Li$_6$Au$_5$Cd [Immm] / r2SCAN meta-GGA / Im ε$_{inter}$ at ħω = 3 eV 4.1 / Im ε$_{inter}$ at ħω = 5 eV 2.8
NiVAsO$_6$ [P-31c] / r2SCAN+U / size of the V NMR quadrupolar coupling C$_Q$ 3.50 MHz / highest NQR transition frequency for V 0.751 MHz / As-site V$_{zz}$ 0.39 ×10²¹ V/m² / η of the EFG at As 0.00 / size of the As NMR quadrupolar coupling C$_Q$ 2.97 MHz / highest NQR transition frequency for As 1.48 MHz
Mg$_2$Cu$_4$Ga$_3$ [Cmce] / r2SCAN meta-GGA / ρλ product along the least favorable axis 14.6 ×10⁻¹⁶ Ω m²
ScHf4N4 [I4/m] / r2SCAN meta-GGA / R(450 nm) 58 % / R(550 nm) 65 % / R(633 nm) 63 % / R(650 nm) 62 %
HgPuH$_2$Cl$_8$ [P-1] / r2SCAN+rVV10 / Hg 5d electron count per atom (filled states) 10 / centre of gravity of the occupied Hg 5d states with respect to the top of the valence band -5.52 eV / Pu 6d electron count per atom (filled states) 2.2 / Pu 5f electron count per atom (filled states) 4.9 / centre of gravity of the occupied Pu 5f states with respect to the top of the valence band -1.09 eV / H 1s electron count per atom (filled states) 0.4
NaLi$_2$PdCl$_6$ [P1] / r2SCAN meta-GGA / hole eff. mass (16° from [01−1]) 5.2 m₀ / hole eff. mass (6° from [1−1−1]) 10 m₀ / hole effective mass at 18° from the a axis 21 m₀
CsGd(SO4)2 [P-3] / r2SCAN meta-GGA / bulk modulus B 14 GPa
Co$_2$Rh$_5$Ir$_3$ [C2/m] / r2SCAN meta-GGA / distance between the nearest cobalt and rhodium atoms 2.63 angstrom / distance between the nearest rhodium and iridium atoms 2.63 angstrom / closest Ir–Ir contact distance 2.68 angstrom
Ca$_3$ZrNb$_2$N$_6$ [C2/m] / r2SCAN meta-GGA / Re(ε) at 633 nm 4.8 / imaginary part of the dielectric function at 633 nm 0.98
MgMnGa$_4$Se$_8$ [C2] / r2SCAN+rVV10 / average Bader charge of Mg 1.64 e / average Bader charge of Mn 1.13 e / average Bader charge of Ga 1.08 e / average Bader charge of Se -0.88 e
TmWO$_4$Cl [P-1] / r2SCAN shifted to the HSE06 gap / real part of the refractive index at 589 nm with the electric field 47° off the b axis 1.89 / refractive index (589 nm, 24° from c) 1.95 / refractive index at 589 nm for light polarized at 47° to a 1.96
Fr3H2Br [P-3m1] / r2SCAN+rVV10 / basal-plane hole effective mass 1.2 m₀ / hole effective mass along [001] 3.6 m₀